Compound; Symmetry; Case; Method; Remark; Result
TaN; P-6m2; Cu migration by the interstitial mechanism; RPBE on r2SCAN geometries; "not checked against measurements; a lower path may be missing"; "barrier to long-range 3D migration 3.43 eV; formation energy of the highest transition state for Cu migration, referenced to bulk Cu 11.11 eV"
w-ZnO with 50% Mg on the cation sublattice, ordered as complete columns parallel to c; -; stress-free, Zn24Mg24O48 cell; HSE; not checked against measurements; kt^2 13.2 %